MgZnTe2 (R3m) | DFT (PBEsol) | lowest optical phonon at the zone centre (negative if imaginary): 27.99 cm⁻¹ | mean electronic relative permittivity: 7.233 | long-wavelength refractive index (mean over directions): 2.689
CsBa2PI2 (P-6m2) | PBE+D3 | lowest optical phonon at the zone centre (negative if imaginary): 32.50 cm⁻¹
cubic SrTiO3 (Pm-3m), +1.6% uniaxial strain along [111] | PBE+U | lowest optical phonon at the zone centre (negative if imaginary): 90.14 cm⁻¹
Hf3TiN2 (Cc) | PET-OMat-S (machine-learned potential) | lowest optical phonon at the zone centre (negative if imaginary): 63.80 cm⁻¹
Al2B2Sb3P (P-6m2) | PBE+D3(BJ) | lowest optical phonon at the zone centre (negative if imaginary): -401.9 cm⁻¹
Ga2CS (R3m), -1% uniaxial strain along [0001] | PET-OMat-S (machine-learned potential) | lowest optical phonon at the zone centre (negative if imaginary): 96.66 cm⁻¹
cubic perovskite SrNbO3 (Pm-3m), -1.5% uniaxial strain along [110], other dimensions held | DFT (PBE) | lowest optical phonon at the zone centre (negative if imaginary): 85.81 cm⁻¹
WZ InP, -0.8% uniaxial strain along [1-100] | GFN1-xTB (tight binding) | lowest optical phonon at the zone centre (negative if imaginary): 45.66 cm⁻¹
θ-TaN (P-6m2), -1% biaxial strain in the (0001) plane | MACE-MPA-0 (machine-learned potential) | lowest optical phonon at the zone centre (negative if imaginary): 425.8 cm⁻¹
RbHf2PCl6 (P4/mmm) | PET-OMat-S (machine-learned potential) | lowest optical phonon at the zone centre (negative if imaginary): 39.34 cm⁻¹
In2PAs (P-4m2), at 4 GPa | GFN1-xTB (tight binding) | lowest optical phonon at the zone centre (negative if imaginary): -27.31 cm⁻¹
LiLaSn2O6 (Fm-3m) | DFT (PBE) | lowest optical phonon at the zone centre (negative if imaginary): -245.5 cm⁻¹ | mean electronic relative permittivity: 4.586 | long-wavelength refractive index (mean over directions): 2.141 | birefringence (extraordinary less ordinary index): 0.000